Simulation summary

C12H12CoN10O2 (P21/c)
functional: r2SCAN+rVV10
n(N 2p) per atom summed over filled states: 3.2
centre of gravity of the occupied N 2p states with respect to the top of the valence band: -4.78 eV
n(H 1s) per atom summed over filled states: 0.6
centre of gravity of the occupied H 1s states with respect to the top of the valence band: -6.93 eV

Ba4PNI2 (P2/m)
functional: HSE06 hybrid DFT
theoretical minimum direct band gap: 1.77 eV
theoretical energy gap including spin-orbit interaction: 1.74 eV
theoretical direct gap Eg,dir with spin-orbit coupling included: 1.74 eV

Ba3Al (Pnma)
functional: r2SCAN meta-GGA
average atomic basin volume of barium from Bader analysis: 43.9 Å³
average atomic basin volume of aluminum from Bader analysis: 65.9 Å³

Y12Co6Pd (Im-3)
functional: r2SCAN meta-GGA
average Bader charge of Y: 1.22 e
average Bader charge of Co: -1.82 e
average Bader charge of Pd: -2.28 e

Mn2Co4GaGe (R-3m)
functional: r2SCAN meta-GGA
mean atomic volume: 11 Å^3/atom

PuCl4 (P2/c)
functional: r2SCAN+rVV10 shifted to the HSE06 gap
n(0): 1.91
electronic contribution to the dielectric constant: 3.66
real part of the complex refractive index at 589 nm: 2.03
long-wavelength refractive-index anisotropy: 0.173
Δn(589 nm): 0.244
energy at which direct absorption first reaches 1 per micrometre: 2.55 eV

GdIr4B4 (P42/n)
functional: r2SCAN meta-GGA
absolute local spin moment on Gd including SOC: 6.98 μB

CePt2GeSi (P4/nmm)
functional: r2SCAN meta-GGA
electric field gradient Vzz at Ge: -7.50 ×10²¹ V/m²
Ge-site field-gradient asymmetry parameter: 0.02
abs(CQ) for Ge: 35.6 MHz
highest nuclear quadrupole resonance frequency of germanium: 5.93 MHz
electric field gradient Vzz at Si: -0.94 ×10²¹ V/m²
Si-site field-gradient asymmetry parameter: 0.05

Y2RhAu3Ga4 (P-4m2)
functional: r2SCAN meta-GGA
DOS at EF: 0.43 per eV per atom

CsBePO4 (Pnma)
functional: r2SCAN meta-GGA
stiffness matrix element C11: 69.2 GPa
stiffness matrix element C12: 35.2 GPa
stiffness matrix element C13: 53.6 GPa
stiffness matrix element C22: 192 GPa
stiffness matrix element C23: 73.3 GPa
stiffness matrix element C33: 184 GPa

FeNi5Zn4 (P4/mmm)
functional: r2SCAN meta-GGA
average atomic basin volume of iron from Bader analysis: 10.6 Å³
average atomic basin volume of nickel from Bader analysis: 12.0 Å³
average atomic basin volume of zinc from Bader analysis: 11.2 Å³

BaCrSeO6 (C2)
functional: r2SCAN meta-GGA
abs(CQ) for Cr: 25.1 MHz
highest nuclear quadrupole resonance frequency of chromium: 12.6 MHz
electric field gradient Vzz at Se: 6.60 ×10²¹ V/m²
Se-site field-gradient asymmetry parameter: 0.09

Mg3Cu2Al7 (R-3m)
functional: r2SCAN meta-GGA
400–700 nm absorption cross section per volume of a sphere in water in the small-particle limit: 6.2 μm²/μm³
700–1350 nm absorption cross section per volume of a sphere in water in the small-particle limit: 2.0 μm²/μm³

Ba2Fe2P2N (C2/m)
functional: r2SCAN meta-GGA
average Bader charge of Ba: 1.33 e
average Bader charge of Fe: 0.77 e
average Bader charge of P: -1.35 e
average Bader charge of N: -1.51 e

SrNbV2O8 (P-3m1)
functional: r2SCAN meta-GGA
site-averaged Nb spin moment (incl. induced contributions): 0.47 μB
site-averaged V spin moment (incl. induced contributions): 0.26 μB

Sr2AgZn4Si3 (P-4m2)
functional: r2SCAN meta-GGA
G: 39.2 GPa
Young's modulus: 99.2 GPa
Poisson's ratio: 0.27
density: 5.38 g/cc
hydrostatic bulk modulus: 70.4 GPa
universal anisotropy index A^U: 0.08

Zr2Mn3Si (P63/mmc)
functional: r2SCAN meta-GGA
G: 83.8 GPa
Young's modulus: 190 GPa
Poisson's ratio: 0.13
density: 6.39 g/cc
hydrostatic bulk modulus: 86.4 GPa
universal anisotropy index A^U: 0.02

Sr5Cr3F19 (P1)
functional: r2SCAN+U
n(Cr 3d) per atom summed over filled states: 3.9
centre of gravity of the occupied Cr 3d states with respect to the top of the valence band: -2.15 eV
n(F 2p) per atom summed over filled states: 5.7
centre of gravity of the occupied F 2p states with respect to the top of the valence band: -3.55 eV

Ba4Al3Sn (Pmm2)
functional: r2SCAN meta-GGA
orbital-resolved DOS at EF for Ba 5d (eV⁻¹ per Ba atom): 0.52
orbital-resolved DOS at EF for Al 3p (eV⁻¹ per Al atom): 0.59
orbital-resolved DOS at EF for Sn 5s (eV⁻¹ per Sn atom): 0.006
orbital-resolved DOS at EF for Sn 5p (eV⁻¹ per Sn atom): 0.19

FeRu2(CO)6Cl6·8H2O (P-1)
functional: r2SCAN+U+rVV10
electric field gradient Vzz at Fe: 19.0 ×10²¹ V/m²
Fe-site field-gradient asymmetry parameter: 0.64
electric field gradient Vzz at Ru: -3.26 ×10²¹ V/m²
Ru-site field-gradient asymmetry parameter: 0.82
abs(CQ) for Ru: 36.3 MHz
highest nuclear quadrupole resonance frequency of ruthenium: 9.89 MHz

Ca2Pd3Si2 (C2/m)
functional: r2SCAN meta-GGA
orbital-resolved DOS at EF for Ca 3d (eV⁻¹ per Ca atom): 0.17
orbital-resolved DOS at EF for Pd 4d (eV⁻¹ per Pd atom): 0.16
orbital-resolved DOS at EF for Si 3p (eV⁻¹ per Si atom): 0.37

BaTiP2S8 (P-3)
functional: r2SCAN shifted to the HSE06 gap
refractive index at 589 nm (E ⊥ c): 4.12
n (E ∥ c, λ = 589 nm): 3.28

Ti4RuS8 (C2/m)
functional: r2SCAN meta-GGA
formation enthalpy: -1.4 eV/atom

CuF3 (C2/m)
functional: r2SCAN+rVV10
average electron effective mass: 9.40 m_e

monoclinic PrSc3(BO3)4
functional: r2SCAN shifted to the HSE06 gap
remark: 4f levels left out
energy at which direct absorption first reaches 1 per micrometre: 6.63 eV
theoretical absorption onset relative to the band gap: 0.17 eV
energy at which direct absorption first reaches 10 per micrometre: 6.94 eV
direct-transition absorption coefficient α(589 nm): 0.00 per μm
theoretical maximum power conversion efficiency of a 0.5 μm thick solar cell from direct absorption: 0.0 %

LaYPdPt (Amm2)
functional: r2SCAN meta-GGA
ħω_p: 4.43 eV
root mean square (RMS) electron velocity on the Fermi surface: 5.34 ×10⁵ m/s
interconnect figure of merit ρλ: 13.9 ×10⁻¹⁶ Ω m²
ωp,min: 3.50 eV
max. plasma freq.: 5.04 eV
resistivity scaling figure of merit ρλ for the best axis: 11.1 ×10⁻¹⁶ Ω m²

YbAl2Si2 (P-3m1)
functional: r2SCAN meta-GGA
bare Drude plasma energy: 2.99 eV
smallest principal Drude plasma energy ħω_p: 2.09 eV
ħω of the lowest plasmon: 15.45 eV
fraction of incident sunlight absorbed by an opaque specimen: 56 %
light transmittance τv of a 10 nm layer: 32 %
hyperbolic bandwidth: 0.00 eV

cavoite (CaV3O7)
functional: r2SCAN+U shifted to the HSE06 gap
energy at which direct absorption first reaches 1 per micrometre: 4.06 eV
theoretical absorption onset relative to the band gap: 0.16 eV
energy at which direct absorption first reaches 10 per micrometre: 4.48 eV
direct-transition absorption coefficient α(589 nm): 0.00 per μm
theoretical maximum power conversion efficiency of a 0.5 μm thick solar cell from direct absorption: 0.0 %

LiTa2SbO8 (Cmmm)
functional: r2SCAN + spin-orbit coupling
spin-splitting energy ΔE (VB): 0.00 meV
coefficient α of the SOC-induced valence-band spin splitting: 0.00 eV Å
conduction-band spin splitting: 0.00 meV
spin-splitting strength α in the conduction band: 0.00 eV Å

LaRuIn (Pnma)
functional: r2SCAN meta-GGA
n(In 5s) per atom summed over filled states: 1.1
normalized first moment of the occupied In 5s projected density of states about EF: -5.88 eV
n(In 5p) per atom summed over filled states: 1.9
normalized first moment of the occupied In 5p projected density of states about EF: -2.61 eV

TiNbCo (Cmcm)
functional: r2SCAN meta-GGA
bare Drude plasma energy: 4.02 eV
smallest principal Drude plasma energy ħω_p: 3.31 eV
ħω of the lowest plasmon: 18.59 eV
fraction of incident sunlight absorbed by an opaque specimen: 40 %
light transmittance τv of a 10 nm layer: 14 %
hyperbolic bandwidth: 0.00 eV

Cu2AgSn4 (R-3m)
functional: r2SCAN meta-GGA
theoretical energy gap including spin-orbit interaction: 0.00 eV